Calculated properties

[PBEsol on HSE06 geometries] ZB gallium(III) arsenide, Be-vacancy pair (Be_Ga–V_As), charge -1, spin 1/2, about Cs symmetry, nucleus: As with 4 Ga at 2.44 to 2.49 Å, 2.49 Å from the atom with the most spin, mean of 2 alike (remark: this charge is never the stable one): quadrupole coupling eQVzz/h of ⁷⁵As = 28.2 MHz, net spin on the atom (in its Voronoi cell) = 0.055 electrons